Simulation summary

Calculations on electrons as charge carriers in KPt2S3 in No. 166 with r²SCAN + spin-orbit coupling yield a Seebeck coefficient at 900 K and a carrier concentration of 1e+18 cm⁻³ of -667 μV K⁻¹, a Seebeck coefficient at 900 K and a carrier concentration of 1e+19 cm⁻³ of -475 μV K⁻¹, a Seebeck coefficient at 900 K and a carrier concentration of 1e+20 cm⁻³ of -280 μV K⁻¹ and a Seebeck coefficient at 900 K and a carrier concentration of 1e+21 cm⁻³ of -105 μV K⁻¹.
With HSE06 + spin-orbit coupling, we obtain for electrons in BaCaMgTe3 in Cmcm a Seebeck coefficient at 900 K and a carrier concentration of 1e+18 cm⁻³ of -534 μV K⁻¹, a Seebeck coefficient at 900 K and a carrier concentration of 1e+19 cm⁻³ of -338 μV K⁻¹ and a Seebeck coefficient at 900 K and a carrier concentration of 1e+20 cm⁻³ of -157 μV K⁻¹.